DFT (r2SCAN) predicts that ordered TiGe0.5Si0.5 (Amm2, No. 38) has a ρ(300 K) of 26.0 μΩ-cm.
PBEsol + spin-orbit coupling gives Ru3W (P-6m2, No. 187) a ρ(300 K) of 17.0 μΩ-cm.